{"formula": "Pb3Zn2Te5", "sg": "I-4m2", "case": "on the lattice of Hg3Zn2Te5", "xc": "PET-OMat-S (machine-learned potential)", "lowest ω_opt(Γ) (< 0 if imaginary) [cm-1]": -43.40}
{"formula": "Al3B3As4Sb2", "sg": "P3m1", "xc": "DFT (PBEsol)", "lowest ω_opt(Γ) (< 0 if imaginary) [cm-1]": 37.72}